With HSE06, we obtain for a thin film exposing the (10-10) face of Y3Sb2Te (thickness ≈ 11 Å, indexed as {211} in the underlying cubic cell, Sc substituted for the outermost Y) a work function Φ of 3.71 eV.
With SOGGA, we obtain for Ca4Pd3Cu in #25 a density of states N(E) averaged over approximately EF ± 0.4 eV of 0.382 states/eV per atom.
With HISS, we obtain for phosphorus replacing selenium (PSe) (site 1 of 4) in 6R-tantalum diselenide in #160 (1 of 16 replaced) (remark: doubtful: the cells may differ in a second way, such as a distortion that only some of them made, so their differences needn't come from the stated change) a density of states N(E) averaged over approximately EF ± 0.4 eV of 0.372 states/eV per atom.
Calculations on a (10-10) slab of Ca3IrAl3Si2 in #189 (11.8 Å thick layer) with r²SCAN yield a density of states N(E) averaged over approximately EF ± 0.2 eV of 0.569 states/eV per atom.
With bond-order (force field), we obtain for a (100) slab of CdZn2Te3 in #36 (6.6 Å thick layer) a surface formation energy of 0.71 J m⁻².
Calculations on a neutral iron vacancy (VFe) in FeIn2O4 in #141 (28-atom host supercell) with r²SCAN yield a mean outward NN displacement Δr around the defect of 0.168 Å and a displacement d_max of the most displaced host atom of 0.175 Å.
Calculations on V3Cr2Ru in #123 with LDA yield a density of states N(E) averaged over approximately EF ± 0.2 eV of 0.713 states/eV per atom.
Calculations on lead replacing aluminum (PbAl) in La2PtAl3 in #166 (1 of 12 replaced) with rev-vdW-DF2 yield a density of states N(E) averaged over approximately EF ± 0.4 eV of 0.612 states/eV per atom.